We ran r²SCAN on Tl4SiC4 (P63mc) and found that its theoretical band gap is 0.00 eV.
We ran PBEsol on Ru3CoAgAl4 (Fmm2, #42) (+3.6% biaxial strain parallel to (001), zero out-of-plane strain) and found that its theoretical band gap is 0.00 eV.
We ran M06-2X on Cu2HgSnTe4 (Aem2) and found that its theoretical band gap is 2.86 eV.
When RuCuCo (Pmm2) is calculated with LDA (VWN), the theoretical band gap is 0.00 eV.
We ran HSE06 on PdGeS (Pca2_1, #29) ((010) in-plane biaxial strain of +0.75%) and found that its theoretical band gap is 0.48 eV.
We ran r²SCAN on Y4Ta3NbO16 (C2, #5) and found that its theoretical band gap is 4.15 eV.
When orthorhombic calcium zirconate (Pnma, #62) (uniaxial strain ∥ [010]: +0.8%) is calculated with CAM-B3LYP, the theoretical band gap is 8.88 eV.
When CaHfPb2O6 (F-43m, #216) is calculated with HSE06, the theoretical band gap is 4.26 eV.
We ran PBEsol on Ni3AuCu2Bi2 (Amm2, #38) (using the Ni3AuCu2Sn2 cell parameters) and found that its theoretical band gap is 0.00 eV.
When Pt2Pd3Ni3 (Pmmm, #47) is calculated with HISS (remark: doubtful: the cell isn't fully relaxed), the theoretical band gap is 0.00 eV.
When Li2TlGaSe4 (Fmm2) is calculated with CAM-B3LYP, the theoretical band gap is 4.10 eV.
We ran DD-r2SCANH on Na2H4GaO4Cl (P4/nmm, #129) and found that its theoretical band gap is 8.53 eV.
We ran PBEsol on Zr2PbP (P6_3/mmc, #194) ((10-10) in-plane biaxial strain of -1.5%) and found that its theoretical band gap is 0.00 eV.
We ran HSE06 on lithium hexafluorohafnate (P-31m, #162) and found that its theoretical band gap is 9.96 eV.
We ran HSE06 on Co4Pd5PtNi2 (P1, #1) (P1 configuration, 40% heteroatomic pairs) and found that its theoretical band gap is 0.00 eV.
When K3AuGe4 (Pmmn, #59) is calculated with HSE06, the theoretical band gap is 1.29 eV.
When Pb3Ge5Se2Te6 (Cm, #8) (uniaxial strain ∥ [100]: +1%) is calculated with sX-LDA, the theoretical band gap is 0.57 eV.
When ordered NaSe0.5S0.5 (P6_3mc, #186) ((10-10) in-plane biaxial strain of -1.6%) is calculated with GW (G₀W₀@r2SCAN), the theoretical band gap is 2.75 eV.
We ran WC on Al2PSb (P1) and found that its theoretical band gap is 0.66 eV.
We ran HSE06 on Ca2PtCuAl4 (Amm2, #38) (using the Ba2PtCuAl4 cell parameters) and found that its theoretical band gap is 0.00 eV.
We ran B3LYP on InAl3As3P (Amm2, #38) and found that its theoretical band gap is 2.48 eV.
We ran PBEsol+DMFT on Fe5B2Pb (I4/mcm, #140) and found that its theoretical band gap is 0.00 eV.
We ran HSE06 on Y3Sc2In2N7 (I4/mmm, #139) and found that its theoretical band gap is 1.37 eV.
When Ti2ZrSeTe5 (P3m1, #156) is calculated with r2SCAN+D3(BJ), the theoretical band gap is 0.00 eV.